Calculated properties

When an O atom (bonded to O and Si of the surface) of adsorbed atomic O on α-cristobalite SiO2(101) slab with a surface F density of 4.9 atoms/nm² (surface coverage 0.61 nm⁻²) is calculated with r2SCAN ΔSCF on r2SCAN+rVV10 geometries (remark: not checked against measurements; a bond of the surface opens), the initial-state component of the O 1s binding energy shift with respect to O coordinated by 2 H atoms in gaseous H2O is 3.07 eV.